{"compound": "a-InGaZnO4 (cooling rate 3 K/ps)", "system": "Ga atom (bonded to 5 O; to 4 O without the defect; 3.60 Å from the defect) at an O vacancy holding one H (charge +1; as H on metal; the missing O was bonded to 2 In and 1 Zn; nearest metals Zn at 2.1 Å, In at 2.1 Å, In at 2.1 Å, Ga at 3.0 Å and Zn at 3.5 Å)", "method": "r2SCAN meta-GGA", "remark": "not checked against measurements; a learned potential made the glass; without the cell's charged background, about 0.2 eV higher per unit of positive charge; with the core hole its sign may differ", "initial-state Ga 1s binding-energy shift (relative to its element's mean in the defect-free film) [eV]": -0.11, "initial-state Ga 1s binding-energy shift (relative to the same atom without the defect) [eV]": 0.04}